DFT results

1. solid Nb(C8H5F3NO)(OiPr)4 (C8H5F3NO has SMILES [O-]C(=Cc1ccccn1)C(F)(F)F), molecular crystal in the P21/c structure, primitive cell of 4 formula units: r²SCAN-D4//rev-vdW-DF2 (remark: the same calculation in rev-vdW-DF2 missed its lab check on differences between like compounds) sublimation energy excluding zero-point and thermal contributions 124.0 kJ/mol, subl. enthalpy (298 K, ΔE_static − 2RT approximation) 119.0 kJ/mol, D4 contribution to ΔE_sub (static) 82.4 kJ/mol
2. solid Sc(C5Me5)2(CH2SiMe3) (CH2SiMe3 has SMILES C[Si](C)(C)[CH2-]), molecular crystal, space group P21/c, 4 formula units per primitive cell: r²SCAN+rVV10//rev-vdW-DF2 (remark: the same calculation in rev-vdW-DF2 missed its lab check on differences between like compounds) sublimation energy excluding zero-point and thermal contributions 144.8 kJ/mol, subl. enthalpy (298 K, ΔE_static − 2RT approximation) 139.9 kJ/mol
3. sublimation Cu2(C15H28N3)2(s) → Cu2(C15H28N3)2(g) (C15H28N3 has SMILES CN(C)C(=NC1CCCCC1)[N-]C1CCCCC1), molecular crystal in the P1̄ structure, primitive cell of 2 formula units: r²SCAN-D4//rev-vdW-DF2 (remark: the same calculation in rev-vdW-DF2 missed its lab check on differences between like compounds) sublimation energy excluding zero-point and thermal contributions 170.5 kJ/mol, subl. enthalpy (298 K, ΔE_static − 2RT approximation) 165.6 kJ/mol, D4 contribution to ΔE_sub (static) 127.7 kJ/mol
4. sublimation In3(C2H6Sb)3(Me)6(s) → In3(C2H6Sb)3(Me)6(g) (C2H6Sb has SMILES [CH3][Sb-][CH3]), molecular crystal in the P21/c structure, primitive cell of 4 formula units: r²SCAN-D4//rev-vdW-DF2 (remark: the same calculation in rev-vdW-DF2 missed its lab check on differences between like compounds) sublimation energy excluding zero-point and thermal contributions 145.8 kJ/mol, solid-to-gas enthalpy change at 298 K 141.7 kJ/mol, D4 contribution to ΔE_sub (static) 97.5 kJ/mol
5. solid Ir(C6H10)(C5H5) (C6H10 has SMILES C=CCCC=C), molecular crystal, space group Pc, 2 formula units per primitive cell, hypothetical packing copied from the Co analogue, an ordered model of a disordered crystal: rev-vdW-DF2 (remark: this method missed its lab check on differences between like compounds; this functional's sublimation energies depend on the pseudopotentials) sublimation energy excluding zero-point and thermal contributions 91.1 kJ/mol, subl. enthalpy (298 K, ΔE_static − 2RT approximation) 86.2 kJ/mol, energy required to separate the crystal into isolated molecules frozen at their crystal geometry 92.9 kJ/mol, energy change upon gas-phase geometry optimization of a molecule extracted from the crystal -1.8 kJ/mol
6. sublimation reaction 1/2 W₂(O₂CCF₃)₄(s) = WC₄F₆O₄(g), molecules joined by long bonds, space group P-1, 1 formula unit per primitive cell, hypothetical packing copied from the Mo analogue: PBE0-D4//rev-vdW-DF2 (remark: the same calculation in rev-vdW-DF2 missed its lab check on differences between like compounds) sublimation energy excluding zero-point and thermal contributions 387.5 kJ/mol, solid-to-gas enthalpy change at 298 K 379.9 kJ/mol
7. sublimation 1/6 Al6(C3H7N)6H6(s) → AlC3H8N(g) (C3H7N has SMILES CC(C)[N-2]), molecular crystal in the P1̄ structure, primitive cell of 4 formula units: r²SCAN+rVV10//rev-vdW-DF2 (remark: the same calculation in rev-vdW-DF2 missed its lab check on differences between like compounds) sublimation energy excluding zero-point and thermal contributions 551.4 kJ/mol, subl. enthalpy (298 K, ΔE_static − 2RT approximation) 546.5 kJ/mol
8. solid Ru(C5H4Me)(CO)2Cl, molecular crystal in the P21/c structure, primitive cell of 4 formula units: r²SCAN+rVV10//rev-vdW-DF2 (remark: the same calculation in rev-vdW-DF2 missed its lab check on differences between like compounds) sublimation energy excluding zero-point and thermal contributions 108.3 kJ/mol, solid-to-gas enthalpy change at 298 K 103.0 kJ/mol
9. sublimation Zn2(C8H18NO)2(Et)2(s) → Zn2(C8H18NO)2(Et)2(g) (C8H18NO has SMILES CC(CN(C)C)C(C)(C)[O-]), molecular crystal in the P21/c structure, primitive cell of 2 formula units: PBE0-D4//rev-vdW-DF2 (remark: the same calculation in rev-vdW-DF2 missed its lab check on differences between like compounds) sublimation energy excluding zero-point and thermal contributions 112.9 kJ/mol, solid-to-gas enthalpy change at 298 K 109.7 kJ/mol, D4 contribution to ΔE_sub (static) 132.0 kJ/mol
10. the sublimation Ga2(C5H8N3)2(Me)4(s) → Ga2(C5H8N3)2(Me)4(g) (C5H8N3 has SMILES C1CN2CC[N-]C2=N1), molecular crystal, space group P-1, 2 formula units per primitive cell, hypothetical packing copied from the Al analogue, an ordered model of a disordered crystal: r²SCAN+rVV10//rev-vdW-DF2 (remark: the same calculation in rev-vdW-DF2 missed its lab check on differences between like compounds) sublimation energy excluding zero-point and thermal contributions 151.8 kJ/mol, subl. enthalpy (298 K, ΔE_static − 2RT approximation) 146.9 kJ/mol
11. solid Nb(C5H4tBu)2Cl2, molecular crystal, P212121, Z = 4 (primitive cell): PBE0-D4//rev-vdW-DF2 (remark: the same calculation in rev-vdW-DF2 missed its lab check on differences between like compounds) sublimation energy excluding zero-point and thermal contributions 138.0 kJ/mol, subl. enthalpy (298 K, ΔE_static − 2RT approximation) 133.0 kJ/mol, D4 contribution to ΔE_sub (static) 120.0 kJ/mol
12. sublimation 1/2 Al2(C7H8NO)2(Me)4(s) → AlC9H14NO(g) (C7H8NO has SMILES CC([O-])c1ccccn1), hypothetical molecular crystal, P2/c, primitive cell containing 2 f.u., structure prototype: the Ga analog: r²SCAN-D4//rev-vdW-DF2 (remark: the same calculation in rev-vdW-DF2 missed its lab check on differences between like compounds) sublimation energy excluding zero-point and thermal contributions 146.1 kJ/mol, subl. enthalpy (298 K, ΔE_static − 2RT approximation) 141.1 kJ/mol
13. Ga(acac)3(s), hypothetical molecular crystal, P21/c, primitive cell containing 4 f.u., structure prototype: the Al analog: PBE0-D4//rev-vdW-DF2 (remark: the same calculation in rev-vdW-DF2 missed its lab check on differences between like compounds) sublimation energy excluding zero-point and thermal contributions 131.8 kJ/mol, solid-to-gas enthalpy change at 298 K 126.7 kJ/mol, D4 contribution to ΔE_sub (static) 139.5 kJ/mol
14. sublimation Ti2(C3H9NSi)2(C5H4Me)2Cl2(s) → Ti2(C3H9NSi)2(C5H4Me)2Cl2(g) (C3H9NSi has SMILES C[Si](C)(C)[N-2]), molecular crystal in the P4̄21c structure, primitive cell of 4 formula units: r²SCAN-D4//rev-vdW-DF2 (remark: the same calculation in rev-vdW-DF2 missed its lab check on differences between like compounds) sublimation energy excluding zero-point and thermal contributions 126.7 kJ/mol, subl. enthalpy (298 K, ΔE_static − 2RT approximation) 121.7 kJ/mol, D4 contribution to ΔE_sub (static) 85.3 kJ/mol
15. sublimation 1/2 Cu2(iPr-amd)2(s) → CuC8H17N2(g), molecular crystal in the C2/c structure, primitive cell of 4 formula units: rev-vdW-DF2 (remark: this method missed its lab check on differences between like compounds; this functional's sublimation energies depend on the pseudopotentials) sublimation energy excluding zero-point and thermal contributions 285.5 kJ/mol, solid-to-gas enthalpy change at 298 K 277.7 kJ/mol
16. sublimation 1/2 Al2(NEt2)2H4(s) → AlC4H12N(g), molecular crystal in the P21/c structure, primitive cell of 2 formula units: r²SCAN-D4//rev-vdW-DF2 (remark: the same calculation in rev-vdW-DF2 missed its lab check on differences between like compounds) sublimation energy excluding zero-point and thermal contributions 165.3 kJ/mol, solid-to-gas enthalpy change at 298 K 159.1 kJ/mol